DFT results

LAK on r2SCAN geometries gives an O atom (bonded to 1 In and 2 Ga; 1.95 Å from the defect) at interstitial H (charge -1; as a hydroxyl; nearest metals Zn at 2.4 Å, Zn at 2.5 Å, Ga at 2.5 Å, Ga at 2.5 Å and In at 2.8 Å) in am-InGaZnO4 (remark: such values missed their lab check; a learned potential made the glass; metals trap two of the electrons, and in HSE06 such forms are almost never as stable as charge +1) a quadrupole coupling C_Q of ¹⁷O of 4.42 MHz.